Q: What does RPBE//rev-vdW-DF2 give for NH adsorbed on Al/Ru-terminated RuAl(110) (1.01 nm² surface supercell) (remark: not checked against measurements; the surface itself rearranges)?
A: The ΔE_f per adsorbate at 13.8 nm^-2 vs. NH₃(g) and H₂(g), mean is 0.68 eV and the ΔE_f per adsorbate at 15.8 nm^-2 vs. NH₃(g) and H₂(g), mean is 0.98 eV.

Q: What does rev-vdW-DF2//r2SCAN+rVV10 give for the reaction [C4H9S]* + Ru(tmm)(CO)3 → [C4H9S]Ru(tmm)(CO)2* + CO (Ru(tmm)(CO)3 = tricarbonyl(trimethylenemethane)ruthenium) at a full inhibitor layer of butanethiol (bound by BuSH + OH* → C4H9S* + H2O; 3.0 per nm²) on hydroxylated m-ZrO₂(1̄11) with 4.5 × 10¹⁴ bridging OH/cm² (1.33 nm² surface unit cell) (remark: not checked against measurements)?
A: The E(adsorbed products) − E(separated reactants) is 0.43 eV and the E(separated products) − E(separated reactants) is 0.51 eV.

Q: What does r2SCAN-D4//ωB97X-D3(BJ) give for the unimolecular decomposition of TaI₅(g) to TaI₄(g) and I(g) (remark: not checked against measurements)?
A: The bond dissociation energy D_0 is 1.98 eV.

Task: estimate the r2SCAN+rVV10 result for one H2O molecule in hydrogenated amorphous SiC with 42 atomic percent hydrogen (simulated as Si₄₀C₄₄H₆₀) (one amorphous cell, at the diffusion path's bottleneck, nearest atom 1.56 Å from its center in the gas-free matrix, minimum penetrant–matrix distance H–H 1.37 Å) (remark: the glass is a bond-switching model).
Answer: jump distance 3.6 Å, largest net atomic displacement in the glass network on barrier crossing 0.7 Å, hopping barrier for that one jump from its shallower minimum, using coarser settings 0.85 eV and energy barrier for that single jump from its lower-energy side at coarser settings 0.92 eV

Q: What does ωB97M-V/SMD//B3LYP-D4 give for Si-O cleavage by aqueous OH⁻ etchant in a SiF₃-OB(OH)₂ cluster model of BSG (borosilicate glass) (microsolvated by 3 extra waters, 1 mol/L etchant, associative route) (remark: this method missed its lab check)?
A: The largest free energy barrier at 25 °C measured from the reactants or any preceding minimum is 64.1 kJ mol⁻¹ and the common logarithm of the transition-state theory (TST) rate per bond per second in 1 molar etchant at 25 °C is 1.6.

Task: estimate the ωB97M-V//ωB97X-D3(BJ) result for the gas-phase dissociative ionization e⁻ + InMe2(hfac) → InMe2⁺ + hfac + 2 e⁻ (hfac: hexafluoroacetylacetonato) (remark: not checked against measurements).
Answer: thermochemical threshold at 0 K 10.26 eV

Task: estimate the r2SCAN meta-GGA result for a Ga atom (bonded to 4 O; 3.51 Å from the defect) at an O vacancy (charge +2; the missing O was bonded to 2 In and 2 Zn; nearest metals In at 2.2 Å, In at 2.4 Å, Zn at 2.7 Å, Zn at 2.9 Å and Zn at 3.1 Å) in amorphous InGaZnO₄ generated with a cooling rate of 270 K/ps (remark: not checked against measurements; a learned potential made the glass; without the cell's charged background, about 0.2 eV higher per unit of positive charge; with the core hole its sign may differ).
Answer: Ga 1s binding energy shift in the initial-state approximation, relative to the Ga mean in the pristine film 0.33 eV and initial-state contribution to the Ga 1s binding energy shift, referenced to the same atom with no defect present 0.47 eV

Task: estimate the B2GP-PLYP-D3(BJ)//ωB97X-D3(BJ) result for dissociative ionization of gaseous GeCl(OH) into Ge(OH) + Cl⁺ + 2 e⁻ by electron impact (remark: not checked against measurements).
Answer: thermochemical threshold at 0 K 17.14 eV

Q: What does transition-state theory on r2SCAN+rVV10 give for the reaction [C2H3O2]H* + Ru(EtCp)2 → [C2H3O2]Ru(EtCp)* + EtCpH (Ru(EtCp)2 = bis(ethylcyclopentadienyl)ruthenium) at a full inhibitor layer of acetic acid (bound by AcOH + OH* → C2H3O2* + H2O; 3.9 per nm²) on amorphous Ta2O5 with 4.7 OH per nm² (1.27 nm² cell, gas at 10 Pa) (remark: not checked against measurements; one patch of a glass that a learned potential made; the reference layer relaxed to a lower form; the slab has a lower form; with estimated vibrations)?
A: The Arrhenius parameter E_a for the rate constant from the adsorbed state at 250 °C is 1.65 eV, the log10 of the first-order pre-exponential factor for reaction of the adsorbed species in s⁻¹ at 250 °C is 13.8, the lg(k/s⁻¹) for the reaction starting from the adsorbed state, 250 °C is -2.0, the log10 of the backward rate constant (s⁻¹) at 250 °C is 7.1, the Arrhenius activation energy of the gaseous product's desorption step, 250 °C is 0.77 eV and the log10 of the prefactor of desorption of the gaseous product in s⁻¹ at 250 °C is 15.0.

Task: estimate the r2SCAN meta-GGA result for a Ga atom (neighbours O at 1.83, 1.85, 1.85 and 1.90 Å; nearest metal Ga at 3.02 Å) in amorphous In-Ga-Zn oxide (In:Ga:Zn = 1:1:2) (defect-free, quenched sample 5) (remark: not checked against measurements; a learned potential made the glass).
Answer: Ga 1s binding energy shift in the initial-state approximation, relative to the Ga mean in the pristine film 0.20 eV

Q: What does ωB97X-D3(BJ) give for gaseous CrO2Br2⁻ (doublet, anion of: dibromodioxochromium)?
A: The Hirshfeld charge on Cr is 0.50 e, the q_Hirshfeld per O atom is -0.40 e, the q_Hirshfeld per Br atom is -0.35 e, the Hirshfeld spin population on the Cr atom is 1.02, the per-atom O Hirshfeld spin population is -0.05 and the per-atom Br Hirshfeld spin population is 0.04.

Task: estimate the LAK on r2SCAN geometries result for a Ga atom (neighbours O at 1.82, 1.84, 1.86 and 1.89 Å; nearest metal Ga at 2.82 Å; 2.3 Å from the defect) at interstitial H (charge 0; as H on metal; nearest metals In at 1.9 Å, Ga at 2.3 Å, In at 2.5 Å, Ga at 2.9 Å and In at 3.1 Å) in a-In-Ga-O (cation ratio In:Ga = 1:1) (remark: a learned potential made the glass; the structure isn't a minimum in HSE06; this form is never the stable one in HSE06).
Answer: s-orbital spin population in the atom's PAW sphere -0.004 electrons, p-orbital spin population in the atom's PAW sphere -0.007 electrons and local d spin magnetization in the PAW sphere 0.000 electrons

Q: What does r2SCAN ΔSCF on r2SCAN+rVV10 geometries give for a C atom (in C7H14HfN3; bonded to 3 H and N; one of 2 alike) of the adsorbed product of the step N-Hf(C5H5)(NMe2)2* + N2H4 → N-Hf(C5H5)(NMe2)(NHNH2)* + HNMe2 (earlier: HfCp(NMe2)3 binds at N-H and loses NMe2 as HNMe2) on (0001) surface of β-Si₃N₄ with NH₂ and NH coverages of 6.0 and 6.0 nm⁻² (adsorption density 0.67 nm⁻²) (remark: its lab check passed, but had no case like this; the product may have lower forms)?
A: The binding energy E_b of the carbon 1s level with respect to the vacuum level of the surface without adsorbates (calibrated to one measured line) is 289.63 eV.

Q: What does ωB97M-V//r2SCAN+rVV10 give for trimethylindium adsorbed on amorphous HfO₂ surface with an OH density of 6.7 nm⁻² (1.19 nm² surface unit cell) (remark: not checked against measurements; one patch of a glass that a learned potential made)?
A: The molecular adsorption energy (negative if bound) is -1.26 eV.

Task: estimate the ωB97M-V/SMD//B3LYP-D4 result for the first transition state in the aqueous oxidation of the Ge-Si bond of GeHF2-SiH3 (a cluster model of SiGe) by peracetic acid (3 further explicit waters, etchant at 1 mol/L, multistep oxidation; at this point: Si-O forms and H transfer).
Answer: Wiberg bond order between the central Ge and the leaving Si 0.91, IAO charge on the central Ge atom 1.09 e and IAO charge on the leaving Si 0.53 e

Task: estimate the ωB97M-V//r2SCAN+rVV10 result for a full inhibitor layer of CF3C2H4SH (bound by CF3C2H4SH + OH* → C3H4SF3* + H2O) on amorphous Al₂O₃ surface with an OH density of 7.2 nm⁻² (supercell area 1.11 nm², surface density 2.7 molecules per nm²) (remark: r2SCAN+rVV10 missed its lab check on layers' densities and losses; one patch of a glass that a learned potential made; the full layer is unfavourable at 200 °C and 100 Pa; the slab has a lower form).
Answer: mean per-molecule reaction energy (ΔE) -0.04 eV and ΔE_rxn for re-adsorbing the most weakly bound molecule 0.17 eV